Calculated properties

Formula	Space group	Case	Functional	Atomic volume [A^3/atom]
Hf$_5$Fe	C2/m, #12	-	MACE-MPA-0 (machine-learned potential)	20
Al$_6$Te$_2$Se$_3$S	P3m1, #156	(0001) plane strained biaxially by +1%	HSE06+D3	27
NaBaCdSb	P4/nmm	-	PET-OMat-S (machine-learned potential)	34
Li$_2$InBS$_4$	I$\bar{4}$, #82	-	r²SCAN	19
PdPtB	P2/m	-	r²SCAN	13
V$_{11}$Co	Immm, #71	-1.2% [001] uniaxial strain	r²SCAN	13
MgZn2O3	P-3m1	-	HSE06	10
AuAgNi$_2$In	R3m, #160	-	PBEsol	15